First-principles data

ZrV2C2 (space group Immm) was studied in PBEsol, where its electronic DOS in a window of about ±0.2 eV centered on the Fermi energy equals 0.367 states/eV per atom, its GH equals 144.4 GPa, its polycrystalline Young's modulus (Hill) equals 350.9 GPa, its polycrystalline Poisson's ratio ν (Hill average) equals 0.215, its longitudinal wave velocity of the polycrystalline aggregate equals 8.153 km/s and its shear sound speed (polycrystalline) equals 4.912 km/s.

triclinic K1 La2 O2 S4 Ta1 (space group P-1, triclinic) was studied in PBEsol, where its GH equals 25.43 GPa, its polycrystalline Young's modulus (Hill) equals 65.28 GPa, its polycrystalline Poisson's ratio ν (Hill average) equals 0.284, its longitudinal wave velocity of the polycrystalline aggregate equals 4.143 km/s and its shear sound speed (polycrystalline) equals 2.277 km/s.